compound; space group; case; method; remark; result
(111) planar fault of intrinsic type in a random face-centered cubic Al0.833Mg0.167 alloy; -; unsegregated; r²SCAN; rough; rigid-body expansion along the fault-plane normal 0.05 Å
non-crystalline SiO2 with 4.1 surface OH groups per square nanometer; -; FC6H4NH2 adsorbed, 1.45 nm² supercell; optB88-vdW//r²SCAN+rVV10; "not checked against measurements; one patch of a glass that a learned potential made; the slab has a lower form"; ΔE_ads for the molecularly adsorbed state (negative = stable) -1.34 eV
Si(100)-(2×1), with one H on each dimer atom; -; etch step (*Si)2(*SiH)SiBr + HBr(g) → (*Si)2SiBr2 + *SiH2 (HBr breaking the Si-Si dimer bond), 1.18 nm² cell; r²SCAN+rVV10; its k-points omit Γ, so the gap may be too wide; "highest occupied level of the slab relative to the vacuum level before reaction -5.45 eV; lowest unoccupied level of the slab relative to the vacuum level before reaction -3.78 eV; highest occupied orbital energy ε_HOMO of the slab relative to E_vac (post-step, any volatile product removed) -5.41 eV; vacuum-referenced energy of the slab's lowest unoccupied state after reaction and desorption of any volatile product -3.68 eV"
the reaction Al(CH3)Cl* → AlCl* + CH3* on Ru(0001); -; -; optB88-vdW//rev-vdW-DF2; this method puts whole depositions too far uphill; reaction energy E_rxn, non-interacting separate adsorbates -0.21 eV
amorphous InGaZnO4; -; O atom (neighbours Ga at 1.81 Å (which has 4 O), Ga at 1.82 Å (4 O), Zn at 1.96 Å (4 O)), defect-free, quenched sample 3, 1 eV broadening, energy scale calibrated to ZnO's measured peak; r²SCAN with half a core hole; "such values missed their lab check; a learned potential made the glass"; "oxygen K-edge photoabsorption onset (defined by σ reaching 0.25 Mb) 533.08 eV; O K-edge XAS intensity-weighted average energy (IWAE, 528–548 eV) 539.45 eV; photon energy of the 1st of 2 absorption maxima at the oxygen K edge 536.3 eV; photon energy of O K-edge absorption peak 2 of 2 539.3 eV"
amorphous Ga2O3 (a-Ga2O3); -; O atom (bonded to 3 Ga at 1.81 to 1.92 Å), pristine, quenched model 4; HSE06 on r²SCAN geometries; "such values missed their lab check; a learned potential made the glass"; nuclear quadrupole coupling constant C_Q of ¹⁷O 6.20 MHz
dissociation of HCN* into CN* and H* on N-terminated ε-TaN(10-11); -; -; harmonic transition-state theory on rev-vdW-DF2; this method missed its lab check on barriers; "base-10 logarithm of the forward reaction rate constant in s⁻¹ at 200 °C 3.4; base-10 logarithm of the forward reaction rate constant in s⁻¹ at 300 °C 5.2; base-10 logarithm of the forward reaction rate constant in s⁻¹ at 400 °C 6.4; log₁₀(k_−1/s⁻¹), reverse step, per site with θ = 1 for each reacting adsorbate, T = 300 °C 4.1; log₁₀ of the surface reaction probability per collision from the gas phase at 300 °C 0.0"
second activated complex formed as HF acts with H3O⁺ to break the Ti–O bond of Ti(OH)3-OTi(OH)3 (a cluster mimicking TiO2) in aqueous solution; -; "3 further explicit waters, etchant at 1 mol/L, its parts already together, a path on which the metal first binds the new group; at this point: H transfer"; B3LYP-D4/C-PCM; -; "length of the Ti–O bond to the leaving group 1.997 Å; imaginary-mode frequency νi (magnitude) 732 1/cm"
IrSi; Pnma; 0.2 at.% excess Ir; r²SCAN + dilute-defect thermodynamics; "this method missed its lab check on diffusion in compounds; the perfect crystal would probably distort at 0 K; the crystal distorts easily, so it may depend on the cell; may not be converged with the cell's size"; apparent activation energy for diffusion parallel to c by the Si interstitial mechanism at 300 °C, formation and migration energies combined 4.61 eV
P42/nmc tetragonal HfO2, In on 6.25% of cation sites, compensating O vacancies on 1.56% of O sites; -; on a (111) polar-phase template at 0% epitaxial strain, in its own energetically favored orientation, one Hf30In2O63 quasirandom configuration; GGA-PBEsol; "not checked against measurements; the tetragonal cell is distorted, and is tetragonal only on average"; direction-averaged optical permittivity 5.11
gas-phase negative ion formation via e⁻ + SiHClBr2 → SiHBr2⁻ + Cl; -; -; CCSD(T)//ωB97X-D3(BJ); not checked against measurements; minimum energy thermochemically required for the reaction at 0 K 2.03 eV
hydroxylated monoclinic ZrO2 (-111) surface with a bridging OH density of 4.5 nm⁻²; -; "reaction O-[C4H12NSi]* + Hf(NMe2)4 → O-Hf(NMe2)3* + [C4H12NSi]NMe2* (Hf(NMe2)4 = tetrakis(dimethylamido)hafnium) at a full inhibitor layer of bis(dimethylamino)dimethylsilane (bound by SiMe2(NMe2)2 + H* → SiC4H12N* + C2H7N; 2.3 per nm²), less one molecule per cell,, 1.33 nm² supercell"; r²SCAN+rVV10; "not checked against measurements; an unconfirmed saddle"; "ΔETS (vs. separated reactants) 1.77 eV; activation barrier relative to the adsorbed state 3.76 eV"
clean (110) facet of Mo; -; "reaction MoCl5 → MoCl4* + Cl* at a full inhibitor layer of butyl(dimethylamino)dimethylsilane (bound by SiMe2(nBu)(NMe2) → SiC8H20N* + ½ H2; 2.0 per nm²), less one molecule per cell,, 1.54 nm² supercell"; r²SCAN+rVV10; "not checked against measurements; other bonds change too"; reaction energy before product desorption, relative to the separated reactants -7.72 eV
a free-standing (001) film of 6 cation layers cut from polar orthorhombic (Pca21) HfO2; -; polar axis c, at +3% biaxial strain, bare, faces named by its polarization as cut; r²SCAN+rVV10; "not checked against measurements; the film left that phase as it relaxed, and what it became depends on the search"; "avg. O bond length (O CN = 2, positive polar face) 1.97 Å; average q_Bader of O bound to 2 cations (P+ face) -1.21 e; avg. O bond length (O CN = 4, positive polar face) 2.24 Å; average q_Bader of O bound to 4 cations (P+ face) -1.38 e"
4H-PbZrO3; -; stress-free, space group Cc; HSE06 on r²SCAN+rVV10 geometries; "not checked against measurements; the 4H hexagonal cell's phonons weren't tested"; theoretical bandgap energy 4.47 eV
a-InGaZnO (In:Ga:Zn = 3:2:1) with one O atom replaced by F; -; at an O site originally bonded to Ga at 1.88 Å, Zn at 2.15 Å, In at 2.17 Å, Ga at 2.25 Å; HSE06 (relaxed in HSE06); "a learned potential made the glass; not checked against measurements; one site in one model"; "O vacancy filling energy relative to ½F2 (q = 0 empty, q = +1 filled, EF at the CBM, negative if exothermic) -3.92 eV; O vacancy filling energy relative to ½F2 (q = +2 empty, q = +1 filled, EF at the CBM, negative if exothermic) -4.41 eV"
a-In–Ga–Zn–O with cation ratio In:Ga:Zn = 1:2:1; -; O atom (bonded to 1 In, 1 Ga and 2 Zn at 1.87 to 2.36 Å), pristine, quenched model 2; r²SCAN with semicore states; "such values missed their lab check; a learned potential made the glass"; nuclear quadrupole coupling constant C_Q of ¹⁷O -2.51 MHz
the aqueous oxidation of the Ge-H bond of GeH2(SiH3)-H (a cluster model of SiGe) by H2O2; -; 3 further explicit waters, etchant at 1 mol/L, one-step oxidation; LC-ωPBE-D3(BJ)/SMD//B3LYP-D4; "this method missed its lab check; the change with temperature is unreliable; B3LYP-D4 and ωB97M-V disagree, so the saddle may be misplaced; ωB97M-V's barriers for Ge and SiGe are far above those from measured etch rates"; decadic logarithm of the Eyring–Polanyi rate per bond in s⁻¹ at 80 °C with etchant at 1 mol dm⁻³ -16.8
an isolated pair of neutral Ni and Te atoms; -; lowest electronic state found, spin-unrestricted; scalar-relativistic LDA; unlike r2SCAN's; "net number of unpaired electrons at 0.35 Å 2; net number of unpaired electrons at 0.4 Å 0.00"
clean a-Al2O3; -; reaction AlCl3(PMe3)* + 3 H* (on O) → Al vacancy holding 3 H + AlCl3(PMe3)(g) at a top Al atom (originally bonded to 3 O), 1.11 nm² surface cell; ωB97M-V//r²SCAN+rVV10; "not checked against measurements; a state may be metastable; one patch of a glass that a learned potential made"; E_des of the etch product 2.36 eV
otherwise clean Ge(001)-2×1; -; reaction H* + H* → H2(g) (recombinative desorption) at neighbouring atoms of two dimers in one row (Ge-H and Sn-H), 2.56 nm² cell; RPBE//r²SCAN+rVV10; not checked against measurements; "reaction energy to the separated products 0.14 eV; energy of reaction to the adsorbed products (desorption not included) 0.24 eV; energy of desorption of the gaseous product -0.10 eV"
clean W(110) compared with amorphous SiO2 with an OH density of 4.1 nm⁻²; -; "initial uptake of HfCl4 after the inhibitor 1,3-dimethylimidazol-2-ylidene (100 Pa; a full layer wherever it stays), 10 Pa precursor partial pressure"; transition-state theory on rev-vdW-DF2//r²SCAN+rVV10 (no better than guessing on published processes); "this method missed its lab check on sticking probabilities; first steps on ideal surfaces, not a film's selectivity; one patch of a glass that a learned potential made; the limits are for a further step that takes 1 s or no time; the slab has a lower form; this approach missed its lab check on selectivity; uptake on SiO2 may be too high; uptake on W(110) is rough"; "lower limit of log10 of the uptake-rate ratio W(110)/SiO2 at 150 °C -16.3; lower limit of log10 of the uptake-rate ratio W(110)/SiO2 at 250 °C -16.6; lower limit of log10 of the uptake-rate ratio W(110)/SiO2 at 350 °C -15.8; upper limit of log10 of the uptake rate on W(110) over that on SiO2 at 150 °C -7.5; upper limit of log10 of the uptake rate on W(110) over that on SiO2 at 250 °C -7.0; upper limit of log10 of the uptake rate on W(110) over that on SiO2 at 350 °C -5.5"
gas-phase release of a singly charged oxygen cation from HOCO⁺ to form C(OH); -; parent molecule: hydroxyformyl radical; ωB97M-V//ωB97X-D3(BJ); not checked against measurements; D(0 K) 12.39 eV
the aqueous reaction H2O2 + Si(OH)3(SnH3) → H2O + Si(OH)3(OSnH3); -; undissociated molecules at 1 mol/L in pure water, no explicit solvent; ωB97M-V/C-PCM//B3LYP-D4; checked against only a few measurements; free-energy change ΔG from reactants to products at 25 °C -462.3 kJ/mol